First-principles data

Crystal	System	Functional	Remark	Result
P-4m2 phase of InAlP$_2$ in which cadmium substitutes for 12.5% of the indium atoms (1.4×10²¹ dopants per cm³)	ordered-alloy model without spin-orbit coupling, periodic arrangement of neutral dopant atoms, undoped bulk r2SCAN cell dimensions	HSE06 on r2SCAN geometries	not checked against measurements	E$_V$ − E$_F$ (undoped host with the same number of holes in jellium) 0.317 eV
GaP (F-43m) with C replacing 3.12% of the P atoms (7.7×10²⁰ cm⁻³)	neutral dopants in a periodic supercell, undoped r2SCAN lattice parameters, without SOC	r2SCAN meta-GGA	not checked against measurements	E$_V$ − E$_F$ (undoped host with the same number of holes in jellium) 0.215 eV
BP (F-43m) with 3.12% of the B atoms replaced by Be (1.3×10²¹ cm⁻³)	neutral dopants in a periodic supercell, undoped r2SCAN lattice parameters, without SOC	r2SCAN meta-GGA	not checked against measurements	E$_F$ depth below E$_V$ (undoped host in the RBA, same hole density p) 0.357 eV; Fermi-level DOS of the undoped crystal in the rigid-band approximation (RBA) at the same hole density p 5.9e+21 per eV per cm³
ZnSe (F-43m) with N replacing 1.56% of the Se atoms (3.4×10²⁰ cm⁻³)	neutral dopants in a periodic supercell, undoped r2SCAN lattice parameters, without SOC	r2SCAN meta-GGA	not checked against measurements	E$_F$ depth below E$_V$ (undoped host in the RBA, same hole density p) 0.091 eV; Fermi-level DOS of the undoped crystal in the rigid-band approximation (RBA) at the same hole density p 5.7e+21 per eV per cm³
substitutionally N-doped HfS$_2$ (P-3m1, 2.08% of S sites, 6.2×10²⁰ cm⁻³)	layered bulk, neutral dopants in a periodic supercell, undoped r2SCAN+rVV10 lattice parameters, without SOC	TASK on r2SCAN+rVV10 geometries	not checked against measurements	depth of the Fermi level below the VBM 0.105 eV; energy difference between the conduction band edge and the Fermi level (E$_c$ − E$_F$) 2.137 eV
ZnSe (F-43m) with 6.25% of the Se atoms replaced by P (1.4×10²¹ cm⁻³)	neutral dopants in a periodic supercell, undoped r2SCAN lattice parameters, without SOC	HSE06 on r2SCAN geometries	not checked against measurements	E$_F$ depth below E$_V$ (undoped host in the RBA, same hole density p) 0.231 eV; Fermi-level DOS of the undoped crystal in the rigid-band approximation (RBA) at the same hole density p 9.2e+21 per eV per cm³
InP (F-43m) with Mn replacing 3.12% of the In atoms (6.1×10²⁰ cm⁻³)	neutral dopants repeated periodically, r2SCAN-rVV10 lattice constants of the undoped host, site symmetry -43m, SOC neglected	TASK on r2SCAN geometries	not checked against measurements	E$_F$ depth below E$_V$ (undoped host in the RBA, same hole density p) 0.183 eV; Fermi-level DOS of the undoped crystal in the rigid-band approximation (RBA) at the same hole density p 5.1e+21 per eV per cm³
GaSb (F-43m) with 6.25% of the Ga atoms replaced by Be (1.1×10²¹ cm⁻³)	non-SOC calculation, ordered array of charge-neutral dopants, undoped r2SCAN+rVV10 cell parameters	TASK on r2SCAN geometries	not checked against measurements	depth of the Fermi level below the VBM 0.406 eV; energy difference between the conduction band edge and the Fermi level (E$_c$ − E$_F$) 1.386 eV
2H-MoTe2 (P63/mmc) with Ta on 2% of the Mo sites (2.6×10²⁰ cm⁻³)	bulk layered crystal, periodic array of neutral dopants, at the undoped r2SCAN+rVV10 lattice, no spin-orbit coupling	TASK on r2SCAN+rVV10 geometries	not checked against measurements; the sampled k-points may miss some valleys	E$_V$ − E$_F$ (undoped host with the same number of holes in jellium) 0.090 eV
Si3Ge (P-4m2) with Be on 2.08% of the Si sites (7.5×10²⁰ cm⁻³)	ordered alloy, periodic array of neutral dopants, site beside 2 Si and 2 Ge, at the undoped r2SCAN lattice, site symmetry mm2, no spin-orbit coupling	LAK on r2SCAN geometries	not checked against measurements; another form is close in energy, and other methods may prefer it	E$_V$ − E$_F$ (undoped host with the same number of holes in jellium) 0.419 eV
AlSb (F-43m) with 6.25% of the Al atoms replaced by Mg (1.1×10²¹ cm⁻³)	non-SOC calculation, ordered array of charge-neutral dopants, undoped r2SCAN+rVV10 cell parameters	TASK on r2SCAN geometries	not checked against measurements	depth of the Fermi level below the VBM 0.247 eV; energy difference between the conduction band edge and the Fermi level (E$_c$ − E$_F$) 2.313 eV
P-3m1 HfS$_2$ doped with 1.7×10^21 cm^-3 N on S sites (5.56% substitution)	layered bulk, neutral dopants in a periodic supercell, undoped r2SCAN+rVV10 lattice parameters, without SOC	r2SCAN on r2SCAN+rVV10 geometries	not checked against measurements	E$_V$ − E$_F$ (undoped host with the same number of holes in jellium) 0.254 eV